When TeCl in C2/m is calculated with HSE06, the calculated band gap Eg is 1.52 eV.
We ran HSE06 on Si2Se in Cmcm and found that its calculated band gap Eg is 0.50 eV.
We ran an optimally tuned hybrid with spin-orbit coupling on chalcopyrite zinc tin diphosphide in I-42d and found that its calculated band gap Eg is 1.62 eV. In the lab, it shows a band gap of 1.45 eV (298 K).
When Fe9Co7 in Pm-3m is calculated with r2SCAN, the calculated band gap Eg is 0.00 eV.
When K2HgSiTe4 in I-42m is calculated with GW (G₀W₀@r2SCAN), the calculated band gap Eg is 1.82 eV.
We ran r2SCAN on RuNbO4 in C2/m (no spin) and found that its calculated band gap Eg is 0.00 eV.
We ran evGW0 on InAl2N3 in Cmc21 and found that its calculated band gap Eg is 4.06 eV.
We ran r2SCAN+U on CuMoO4-III in P-1 and found that its calculated band gap Eg is 1.94 eV.